Calculated properties

Within r2SCAN-L, PdPtAg2O4 [P2/m] is found to have a PdAgO2–PtAgO2 mixing energy (P2/m endmembers as reference) of 12.29 meV/atom.